{"formula": "magnesium cyanamide(11-20) slab", "sg": "P63/mmc, no. 194", "case": "t_film = 4.9 Å", "xc": "DFT-PBEsol", "ionization potential (IP) [eV]": 4.94}
{"formula": "BaRu2O6(11-20) slab", "sg": "P-31m, no. 162", "case": "t_film = 5.3 Å", "xc": "DFT-HSE06", "remark": "doubtful: this k-mesh is coarse for a metal", "ionization potential (IP) [eV]": 5.75}
{"formula": "SrPdF6(11-20) slab", "sg": "R-3m, no. 166", "case": "t_film = 10.9 Å", "xc": "DFT-PBEsol", "ionization potential (IP) [eV]": 8.38}
{"formula": "MnPdO4", "sg": "C2/m, no. 12", "case": "atomically thin sheet, 2-layer", "xc": "DFT-r2SCAN", "remark": "not the ground state", "ionization potential (IP) [eV]": 8.04}